crystal	symmetry	method	mean atomic volume [A^3/atom]
YAgSTe	C2/m	r²SCAN	26
Ir2Mo	I41/amd, No. 141	PBEsol	14
SnBi2As2S7	Cm	PBEsol	22
FrScSe2	P63/mmc	r²SCAN	30